Calculated properties

With r2SCAN on r2SCAN+rVV10 geometries, we obtain for a C atom (bonded to 2 H, C and P) of intact adsorbed BuPO3H2 on clean Mo(110) (adsorbed at an areal density of 0.65/nm²) (remark: a charge-transfer final state, so the main line may lie higher) a net Bader charge of the core-ionized carbon atom, core-hole charge included of -1.40 e and an adsorbate Bader electron gain in the core-hole state (overstates charge transfer) of 0.41. With optB88-vdW//rev-vdW-DF2, we obtain for atomic Al adsorbed on Al/Ni-terminated NiAl(110) precovered with 5.3 Al(CH3) per nm² (slab cell with a surface area of 0.94 nm²) (remark: the same calculation in rev-vdW-DF2 missed its lab check on clean surfaces) an E_form relative to bulk Al of 0.04 eV and an adsorption energy relative to that on the clean surface (positive = destabilized) of -0.08 eV. With DFT-r2SCAN, we obtain for Hf0.5Zr0.5O2 in the tetragonal P42/nmc structure with Y replacing 6.25% of the cations and H replacing 3.12% of the anions (stress-free, Hf15Zr15Y2O62H2 SQS supercell, one configuration) (remark: not checked against measurements; the tetragonal cell is distorted, and is tetragonal only on average) a mean electronic dielectric constant of 4.86. Calculations on antipolar o-HfO2 (Pbca) with 6.25% Ca cation substitution compensated by 3.12% vacancies on the O sublattice (epitaxially strained to the (111) plane of the polar phase at 0% biaxial strain, in its own lowest-energy orientation, single Hf30Ca2O62 SQS) with DFT (LDA) (remark: not checked against measurements) yield a computed bandgap (counting any defect levels) of 3.7 eV. Calculations on C on B's site next to a vacancy of N in BN (F-43m) (charge +1, spin 1/2, about C3v symmetry, nucleus: B with 4 N at 1.55 to 1.59 Å, 2.54 Å from the atom with the most spin, mean of 6 alike) with DD-PBE0 on HSE06 geometries yield an isotropic component of the boron-11 hyperfine interaction of 1.50 MHz, a b(¹¹B) (A∥ = a + 2b) of 1.07 MHz, a ¹¹B quadrupolar coupling constant CQ of 0.45 MHz and a Voronoi spin population of the atom of 0.002 electrons. Calculations on gaseous Al(allyl)2 (name: bis(allyl)aluminium) with binary-encounter-Bethe (BEB) theory on G0W0 levels//ωB97X-D3(BJ) (remark: not checked against measurements) yield an electron collisional ionisation rate coefficient in a Maxwellian plasma with kT_e = 2 eV of 1.3e-15 m³/s, an electron collisional ionisation rate coefficient in a Maxwellian plasma with kT_e = 3 eV of 7.4e-15 m³/s, an electron collisional ionisation rate coefficient in a Maxwellian plasma with kT_e = 5 eV of 3.7e-14 m³/s and an electron collisional ionisation rate coefficient in a Maxwellian plasma with kT_e = 10 eV of 1.6e-13 m³/s. Calculations on a Ga atom (bonded to 4 O; 3.56 Å from the defect) at interstitial H (charge -1; as H on metal; nearest metals Ga at 1.6 Å, In at 2.4 Å, In at 3.1 Å, In at 3.3 Å and Ga at 3.6 Å) in a-InGaO (In:Ga = 3:1) with LAK on r2SCAN geometries (remark: such values missed their lab check; a learned potential made the glass; usually not the lowest form at this charge; includes a lasting rearrangement of the glass) yield a C_Q (e²qQ/h) of ⁷¹Ga of -15.0 MHz. With LDA on r2SCAN+rVV10 geometries, we obtain for a free-standing (101) film of 6 cation layers cut from tetragonal (P42/nmc) Hf0.5Zr0.5O2 (indexed on a 3.6 × 3.6 × 5.2 Å cell, Hf and Zr in alternate planes, bare, doped with 2 Lu for Hf and 1 O vacancy per 45 Å² cell, dopants in the outermost cation layer) (remark: not checked against measurements; the doped film is only metastable) a ΔE_sol for host + bixbyite Lu2O3 → Lu-doped host + monoclinic HfO2 of -0.474 eV per Lu and a Δ(E_vac,near − E_vac,far) on doping (faces near to and far from the dopants) of -0.33 eV. Calculations on a boron–vacancy defect pair (B_Si–Vac_N) in sinoite (Si2N2O) (lowest-energy structure taken separately for each charge) with DFT-HSE06 (remark: not checked against measurements) yield a lowest principal elastic dipole moment at charge 0 (positive sign: defect expands the lattice) of -23.9 eV, an intermediate principal elastic dipole component, charge 0 (sign convention: positive = expansive) of -8.7 eV and an elastic dipole tensor, max. principal value (q = 0, > 0 for expansion) of 2.8 eV. With RPBE//rev-vdW-DF2, we obtain for the reaction Si3H8* → SiH3SiH2SiH2* + H* on Co/Si-terminated CoSi(100) precovered with 1.9 (EtCp) per nm² (1.56 nm² cell) (remark: the barrier may be too low, as DFT didn't follow the whole path) an Ea,rev (from separately adsorbed products) of 0.63 eV and a transition-state energy referenced to the vapor-phase reactant of -1.14 eV. Calculations on H2F3⁻-induced Si–O scission of Si(NH2)3-OSiH3 (SiON cluster model) in water (1 M etchant, 3 more waters treated explicitly, associative channel) with r2SCAN-D4/SMD//B3LYP-D4 (remark: this method missed its lab check; probably overstates the barrier, as another protonated group would leave first) yield a free energy of activation ΔG_act (25 °C, max. rise from reactants or any prior minimum, even off-path) of 86.0 kJ mol⁻¹ and a log₁₀(k_TST/s⁻¹) per bond (25 °C, [etchant] = 1 M) of -2.3. Calculations on Sn on Zr's site in monoclinic ZrO2 (P21/c) (charge -1, spin 1/2, about C1 symmetry, nucleus: O with 3 Zr at 2.13 to 2.23 Å and 1 Sn at 2.34 Å, 2.34 Å from the atom with the most spin) with DFT-HSE06 (remark: this charge is never the stable one) yield an oxygen-17 hyperfine interaction tensor eigenvalue closest to zero of -43.0 MHz, a ¹⁷O principal hyperfine coupling constant (middle by magnitude) of -43.2 MHz, a principal component of A(¹⁷O) with the largest absolute value of -64.6 MHz and a core-polarization contribution to the ¹⁷O isotropic hyperfine coupling constant of 5.06 MHz.